First-principles data

| Formula | System | Functional | Remark | Thermodynamically stable charge state with EF at the valence band maximum of amorphous Si3N4 [e] | Stable defect charge for the Fermi level at the bottom of the conduction band of amorphous Si3N4 [e] |
|---|---|---|---|---|---|
| O interstitial defect near the interface between SiO2 and the underlying Si3N4 | 1.4 Å into the amorphous Si3N4 from interface 2, bonded to 2 Si at charge +2, bonded to 2 Si at charge -2 | r2SCAN | one site in one model; shallow levels aren't counted; includes a wider rearrangement of the stack; its depth differs with its charge | 1 | -2 |